Calculated properties

F2 on fully dehydroxylated α-quartz SiO2(0001), closed by siloxane bridges, molecular adsorption, coverage 0.70 nm⁻² | r2SCAN+rVV10 (remark: not checked against measurements) | adsorption energy (negative if bound) -0.13 eV
H2O adsorbed on hydroxylated monoclinic HfO2(001), with 7.6 bridging OH per nm², coverage 0.95 per nm², intact | RPBE-D3//r2SCAN+rVV10 (remark: not checked against measurements) | adsorption energy (negative if bound) -0.73 eV
clean alpha-phase Al2O3(1-102) substrate after HCl adsorption, molecular adsorption, coverage 0.82 nm⁻² | HSE06-D3//r2SCAN+rVV10 (remark: not checked against measurements; at best metastable, as a reacted form is lower in r2SCAN+rVV10) | adsorption energy (negative if bound) -0.56 eV
S* on Si(100)-(2×1) (1 OH + 1 H per dimer, all OH on the same side of the row), surface concentration 0.85E14 cm-2 | HSE06-D3//r2SCAN+rVV10 (remark: not checked against measurements; a bond of the surface opens) | adsorption energy (negative if bound) -4.66 eV